At the PBEsol on r2SCAN+rVV10 geometries level, a TiN(001)/P4mm-KNbO₃(001)/TiN(001) capacitor under short-circuit boundary conditions (17 cation planes thick, ending in NbO2, rock-salt TiN strained to fit the film, abrupt single-domain model) (remark: not checked against measurements; the electrode is strained by up to 6.0%; sensitive to the k-mesh; carriers spilled into the film in r2SCAN+rVV10, so barriers and fields reflect a pinned band edge, not the interface) shows an out-of-plane electric field E_z inside the film (negative if antiparallel to P) of -0.1 MV/cm.